YSnO2F (P4/nmm) was studied in G0W0 with spin-orbit coupling, where its calculated band gap equals 3.53 eV.